Crystal & Space group & System & Functional & Remark & Result \\
\hline
Mg3Zn3W2N8 & Pm, #6 & - & PBEsol & without LO-TO splitting & highest phonon wavenumber at q = 0 (without LO–TO splitting) 896 cm-1 \\
GeSi2N4 & P2_1/m, #11 & -0.5% biaxial strain in the (100) plane & GFN1-xTB (tight binding) & - & calculated bandgap energy 3.8 eV \\
TaSiCSn & Pmm2, #25 & at 5 GPa & PBE & - & mean atomic volume 16 A^3/atom \\
CeB6 & Pm-3m, #221 & - & PBE & doubtful & density of states N(E) averaged over approximately EF ± 0.2 eV 0.767 states/eV per atom; spin polarisation near the Fermi level 66.82 % \\